1. bare Al(111) surface, reaction AlCl3 → AlCl2* + Cl* (dissociative adsorption), surface supercell of 1.10 nm²: rev-vdW-DF2//r²SCAN+rVV10 (remark: not checked against measurements) adsorption energy before reaction (negative if bound) -1.24 eV, reaction energy (from the separated reactants to the product) -0.90 eV, reaction energy (from the separated reactants to the product, at the best site found) -0.96 eV
2. (101) face of alpha-cristobalite SiO₂ carrying 4.9 hydroxyls per square nanometre as single silanols, Al atom (in C2H6AlO; bonded to O and C, and to 2 O of the surface) of the adsorbed product of the step O-AlMe2* + N2O → O-AlMe(OMe)* + N2 (earlier: AlMe3 monomer binds at O-H and loses Me as CH4), adsorbate coverage of 0.61 per nm²: HSE06 ΔSCF on r²SCAN+rVV10 geometries (remark: its lab check passed, but had no case like this; its calibration, in a metal, may not carry over; the product may have lower forms) core-level Al 2p3/2 binding energy (from the vacuum level of the adsorbate-free surface, calibrated to one measured line) 79.53 eV
3. amorphous Ga-Zn oxide (Ga:Zn = 1:2), O atom (bonded to 1 Ga and 3 Zn at 1.88 to 2.02 Å), defect-free, quenched sample 6: HSE06 on r²SCAN geometries (remark: such values missed their lab check; a learned potential made the glass) quadrupole coupling C_Q of ¹⁷O 2.15 MHz
4. monoclinic HfO₂ in P2₁/c, (Sn_Hf–Hᵢ) defect complex, total spin moment of 0 μB in the -1 charge state and 1 μB in the -2 charge state, with a metastable structure in the -1 charge state: HISS (remark: one charge is never the lowest (negative U); the pair isn't bound at some charges; such values missed their lab check) vertical photoionization energy (electron release from charge -2) 2.50 eV
5. single Fe adatom at a close-packed step of V(110): transition-state theory on r²SCAN+rVV10 with PBEsol's prefactor (remark: this method missed its lab check on barriers; the adatom is metastable, as it's lower once it enters or rearranges the surface; functionals disagree on its spin) rate per path of hopping on the terrace (25 °C) 2.7e+10 s⁻¹, rate per path of hopping on the terrace (100 °C) 7.2e+10 s⁻¹
6. interstitial O near the HfO₂/GaN(0001) interface, 1.0 Å into the amorphous HfO2 from interface 1, the Ga face, (0001), of GaN against HfO2, bonded to 2 Ga + 1 N at charge +2, bonded to 1 Ga + 2 Hf at charge -2, Fermi level at the VBM of GaN, against O2 molecules: HSE06 (remark: one site in one model; includes a wider rearrangement of the stack; the defect moves or rebonds away from this site; not converged with the cell's size; not checked against measurements) formation energy (charge -2) 2.57 eV
7. supported Ni_2 cluster on W(110) with a half-monolayer (2×1) adlayer of O in 3-fold hollows, minimum-energy configuration found, non-reacted with the surface: r²SCAN+rVV10 (remark: this method missed its lab check) binding energy per atom against isolated adatoms (positive if bound) 0.13 eV, energy to detach one atom as an isolated adatom 0.27 eV, energy per atom relative to the bulk metal 0.83 eV, binding energy per atom against free atoms (positive if bound) 4.01 eV
8. amorphous Ga-Zn mixed oxide with a molar Ga-to-Zn ratio of 5:1, Ga atom (neighbours O at 1.81, 1.83, 1.90 and 1.93 Å; nearest metal Ga at 2.74 Å; 2.48 Å from the defect) at interstitial H (charge +1; as a hydroxyl; nearest metals Ga at 2.5 Å, Ga at 2.5 Å, Ga at 2.8 Å, Zn at 3.1 Å and Zn at 3.3 Å): r²SCAN ΔSCF (remark: not checked against measurements; a learned potential made the glass; without the cell's charged background, about 0.2 eV higher per unit of positive charge) core-level Ga 2p binding-energy shift (relative to its element's mean in the defect-free film) 0.64 eV